* Ag3Ni2, slab model of the (100) surface, ca. 8 Å thick, outermost silver exchanged for gold: r²SCAN largest spin moment on one atom 0.693 μB